Calculated properties

CO adsorption complex on clean Ir(111), not dissociated, surface concentration 0.98E14 cm-2
functional: rev-vdW-DF2
length of the shortest adsorbate-to-surface C-Ir bond: 1.85 angstrom